Ru₂NiCuAl₂ (space group P4mm, tetragonal) was studied in r2SCAN, where its mean density of states in a window of roughly ±0.4 eV centred on EF equals 0.818 states/eV per atom.
Within LDA, Hf2TaZrS8 (space group P3m1) is found to have a mean density of states in a window of roughly ±0.4 eV centred on EF of 0.238 states/eV per atom.
Ti2Nb2NiAl7 (space group Imm2) was studied in vdW-DF, where its mean density of states in a window of roughly ±0.4 eV centred on EF equals 0.583 states/eV per atom.
Mn₅FeC₂ (space group Pmn2₁, orthorhombic) was studied in LAK, where its mean density of states in a window of roughly ±0.4 eV centred on EF equals 1.098 states/eV per atom.